At the transition-state theory on RPBE//r²SCAN+rVV10 level, the reaction SiH3* → SiH2* + H* (decomposition of an adsorbed fragment; the group's H moves to a surface Ge atom that is bonded to its site, and its Si atom bonds to a surface Ge atom that is bonded to its site) at neighbouring atoms of two dimers in one row (Ge-SiH3 and Ge-H) on clean Ge(001)-(2×1) apart from the reaction site (2.56 nm² cell) (remark: r2SCAN+rVV10 missed its lab check on barriers; a state with two lone dangling bonds may have a lower, spin-polarized form) shows a log10 of the rate constant of crossing the barrier in s⁻¹ (300 °C) of 5.7, a log10 of the rate constant of crossing the barrier in s⁻¹ (400 °C) of 6.7 and a log10 of the rate constant of crossing the barrier in s⁻¹ (500 °C) of 7.4.
At the r²SCAN+rVV10 level, P42/nmc-phase HfO₂ with 3.12% Gd and 3.12% Sc cation substitution, compensated by vacancies on 1.56% of the O sites (stress-free, one quasi-random Hf30GdScO63 cell) (remark: the tetragonal cell is distorted, and is tetragonal only on average) shows an effective coordination number of Gd of 7.6, a mean bond length of Gd of 2.347 Å, an effective coordination number of Hf of 6.6, a mean bond length of Hf of 2.134 Å, an effective coordination number of Sc of 5.6 and a mean bond length of Sc of 2.116 Å.
According to r²SCAN+rVV10, P21/c ZrO₂ (clamped to the polar phase's (011) plane at 0% biaxial strain, in its own lowest orientation) has a mean Bader charge of Zr of 2.69 e and a mean Bader charge of O of -1.34 e.
At the r²SCAN ΔSCF level, C on S's site next to a vacancy of W in 2H-WS2 (space group P63/mmc) (2H polytype, at the measured lattice, charge 0, atom: W with 5 S at 2.26 to 2.39 Å, 2.5 Å from the defect) (remark: such values missed their lab check, which had only other elements) shows a core-level W 4f binding-energy shift (relative to the perfect crystal) of -0.42 eV, an initial-state part of the W 4f shift (relative to the perfect crystal) of -0.32 eV and a final-state (screening) part of the W 4f shift (relative to the perfect crystal) of -0.10 eV.
At the PBEsol + Boltzmann transport with a constant mean free path level, cubic NiAsSe (space group #198) (r2SCAN structure) (remark: not checked against measurements) shows a transverse orbital magnetoresistance Δρ/ρ (averaged over three axes, with field times mean free path at 100 T nm) of 1.2 %, a transverse orbital magnetoresistance Δρ/ρ (averaged over three axes, with field times mean free path at 1000 T nm) of 41 %, a longitudinal orbital magnetoresistance Δρ/ρ (averaged over three axes, with field times mean free path at 100 T nm) of 0.61 % and a longitudinal orbital magnetoresistance Δρ/ρ (averaged over three axes, with field times mean free path at 1000 T nm) of 22 %.
At the B3LYP-D4/C-PCM level, the intermediate in the aqueous cleavage of the Si-O bond of Si(OH)3-OB(OH)2 (a cluster model of borosilicate glass) by H3PO4 (3 further explicit waters, etchant at 1 mol/L, associative path; at this point: adduct) shows a Si-O distance (bond to the leaving group) of 1.723 Å.
At the RPBE//rev-vdW-DF2 level, decomposition of adsorbed Rh(CH₂CHCH₂)(CO) to adsorbed Rh(CH₂CHCH₂) and adsorbed CO on the Rh(111) surface (remark: this method puts whole depositions too far uphill) shows a reaction energy (each species adsorbed separately) of 0.06 eV.
At the ωB97M-V//r²SCAN+rVV10 level, the reaction O-H* + ZnEt2 → O-ZnEt* + C2H6 (first ligand exchange) on hydroxylated monoclinic-phase HfO₂ (001), bridging OH site density 7.6 per nm² (1.06 nm² cell) (remark: not checked against measurements) shows an adsorption energy before reaction (negative if bound) of -1.22 eV, a reaction energy (from the separated reactants to the separated products) of -2.09 eV, a reaction energy (from the separated reactants to the adsorbed products, before desorption) of -2.48 eV and a desorption energy of the gaseous product of 0.39 eV.
At the optB86b-vdW on r²SCAN geometries level, dissolved Cu in WN (space group Pm-3m) (rich limits set by the pure elements or spontaneous vacancies, ignoring other compounds) (remark: not checked against measurements; this route is in doubt) shows an equilibrium activation energy of diffusion as an interstitial, from its most stable site (W-rich) of 3.97 eV and an equilibrium activation energy of diffusion as an interstitial, from its most stable site (N-rich) of 4.34 eV.
According to DFT (r2SCAN), Ba3Ir4Ge16 (space group I4/mmm) (r2SCAN structure) has a mean Fermi velocity of 3.85 ×10⁵ m/s.
According to r²SCAN-D4//ωB97X-D3(BJ), the gas-phase dissociative electron attachment e⁻ + GeCl3(OPh) → GeCl3 + OPh⁻ (remark: not checked against measurements) has a thermochemical threshold energy at 0 K of 0.43 eV.
At the B2GP-PLYP-D3(BJ)//ωB97X-D3(BJ) level, the gas-phase dissociative ionization e⁻ + MoO(NMe2)2 → MoO(NMe2)⁺ + NMe2 + 2 e⁻ (remark: not checked against measurements) shows a thermochemical threshold energy at 0 K of 10.57 eV.
According to PBE0-D3(BJ)//ωB97X-D3(BJ), the gas-phase dissociative ionization e⁻ + ZrCpMe3 → ZrCpMe2 + CH3⁺ + 2 e⁻ (remark: not checked against measurements) has a thermochemical threshold energy at 0 K of 12.98 eV.
At the r²SCAN + SOC level, ZrSi2-type LuGe₂ (remark: not checked against measurements) shows a Fermi surface area summed over both spins of 23.4 Å⁻², a mean Fermi velocity of 8.78 ×10⁵ m/s and a density of states at the Fermi level of 0.377 states/(eV atom).
According to r²SCAN+rVV10, HfCl4 adsorbed on a full inhibitor layer of 2,2,6,6-tetramethyl-3,5-heptanedione (enol) (bound by Hthd + NH2* → C11H19O2* + NH3; 1.7 per nm²) on amorphous Si3N4 with 4.3 NH2 and 4.3 NH per nm² (1.16 nm² cell) (remark: one patch of a glass that a learned potential made; the slab has a lower form) has a shortest distance from the molecule's Hf to an inhibitor's H of 3.31 Å, a height of the precursor's Hf above the undisturbed layer's top heavy atom of 1.8 Å and a net Bader charge of the adsorbed molecule of 0.00 e.
According to RPBE//rev-vdW-DF2, adsorbed MoF₄ on the Mo–Si-terminated t-MoSi₂(110) surface (t = tetragonal) (remark: the same calculation in rev-vdW-DF2 missed its lab check on binding energies) has a harmonic free energy of adsorption at 10 Pa (200 °C) of -1.09 eV, a harmonic free energy of adsorption at 10 Pa (300 °C) of -0.79 eV and a harmonic free energy of adsorption at 10 Pa (400 °C) of -0.49 eV.
At the rev-vdW-DF2 level, the reaction C2H5* → C2H4* + H* on Si-terminated TiSi(210) (axes b < c < a) (remark: this method missed its lab check) shows an activation barrier from the adsorbed reactant of 0.63 eV.
According to RPBE//r²SCAN+rVV10, the reaction HF(g) → HF(surface, split or whole) on initially clean GaN(10-10) with 3.0 adsorbed HF molecules per nm² (0.99 nm² cell) (remark: not checked against measurements) has a mean reaction energy (from zero up to this coverage) of -2.33 eV and a mean reaction energy (from 2.0 per nm² up to this coverage) of -2.06 eV.
According to HSE06 on r²SCAN geometries, an O atom (bonded to 1 In and 2 Zn; 3.16 Å from the defect) at an O vacancy holding one H (charge +1; as H on metal; the missing O was bonded to 1 In and 3 Zn; nearest metals Zn at 1.9 Å, In at 1.9 Å, Zn at 2.1 Å, Zn at 2.6 Å and Zn at 3.3 Å) in amorphous In-Zn-O with In:Zn = 1:1 (remark: such values missed their lab check; a learned potential made the glass) has a quadrupole coupling C_Q of ¹⁷O of 4.85 MHz.
At the r²SCAN+rVV10 level, the reaction [C6H5N]H* + Mo(NMe2)4 → [C6H5N]Mo(NMe2)3* + HNMe2 (Mo(NMe2)4 = tetrakis(dimethylamido)molybdenum) at a full inhibitor layer of aniline (bound by aniline → C6H6N* + ½ H2; 2.6 per nm²) on clean molybdenum (110) surface (1.54 nm² cell) shows a reacting H-N distance at the transition state (shorter of two) of 1.22 Å, a reacting H-N distance at the transition state (longer of two) of 1.39 Å, a reacting Mo-N distance at the transition state (shorter of two) of 1.99 Å and a reacting Mo-N distance at the transition state (longer of two) of 2.35 Å.
At the vdW-DF2 level, dicobalt hexacarbonyl tert-butylacetylene adsorbed on bare TiN(100) (coverage 0.56 per nm², intact) (remark: partly dissociated, with a bond stretched by over 18%) shows a shortest bond from adsorbate O to surface Ti of 2.31 Å.
At the DFT (PBEsol) level, an anatase TiO₂ supercell of 12 formula units with 2 Ti replaced by Lu and 1 O vacancy (lowest arrangement found, stress-free, space group P1, the ideal anatase cell's axes a ≤ b) (remark: the same calculation in r2SCAN+rVV10 missed its lab check) shows a soft-mode frequency along a of 101 cm-1, a soft-mode frequency along b of 129 cm-1, a soft-mode frequency along c of 364 cm-1, a soft-mode share of the ionic permittivity along a of 0.15, a soft-mode share of the ionic permittivity along b of 0.16 and a soft-mode share of the ionic permittivity along c of 0.14.
According to dielectric-dependent range-separated hybrid r²SCAN, the Ge-on-B substitutional defect paired with a neighbouring H adatom in unsupported monolayer h-BN has a most stable charge with Fermi level in mid gap of 0.00 e, a highest stable charge of 1 e and a lowest stable charge of -1 e.
According to PBE0-D3(BJ)/SMD//B3LYP-D4 with no outer waters, AgCl(H₂O)₂(aq) + Cl⁻ = AgCl₂⁻ + 2 H₂O (remark: the same calculation in ωB97M-V/SMD missed its lab check; the method's mean absolute error on like measurements is 8.8 log units) has a log10 of the binding constant at 25 °C of 12.2.